Calculated properties

CaO5Te2 in P21/c, tellurium-on-calcium antisite defect (TeCa), Δμ at the growth limit of lowest defect ΔHf by r²SCAN with HSE06 band edges (remark: further charges may be stable) => energy of formation for net charge +4 with the electron chemical potential at the VBM -5.42 eV, energy of formation for net charge +3 with the electron chemical potential at the VBM -4.12 eV, energy of formation for net charge +2 with the electron chemical potential at the VBM -3.47 eV, energy of formation for net charge +1 with the electron chemical potential at the VBM -0.53 eV, energy of formation for net charge 0 with the electron chemical potential at the VBM 2.05 eV, energy of formation for net charge -1 with the electron chemical potential at the VBM 5.41 eV